Simulation summary

* Mo(110) surface with a 1/2 ML (2×1) oxygen overlayer in threefold sites, surface Mo atom (bonded to O and 10 Mo, and to S of the adsorbate; 1.1 Å below the adsorbate-free surface's top heavy atom) beside reacted BuSH (split into C4H9S (on Mo) and H (on Mo)), coverage 0.89 × 10¹⁴ cm⁻²: r2SCAN+rVV10 (remark: other products may be lower) bond length Mo-O 2.08 Å, shortest bond length Mo-Mo 2.64 Å, longest bond length Mo-Mo 3.17 Å, bond length Mo-S (to the adsorbate) 2.37 Å